[HSE06-D3(BJ)//r2SCAN+rVV10 with a CCSD(T) cluster correction] α-quartz SiO2(10-10) with 7.6 vicinal silanols per nm², etch step (*O)3Si(OH) + HF(g) → (*O)3SiF + H2O(g) (HF replacing OH), in-plane cell area of 1.31 nm² (remark: not checked against measurements): adsorption energy E_ads before reaction (negative = exothermic) = -0.58 eV, overall reaction energy (isolated reactants to isolated products) = 0.03 eV, ΔE (separated reactants → adsorbed products) = -0.74 eV, desorption energy E_des of the volatile product = 0.77 eV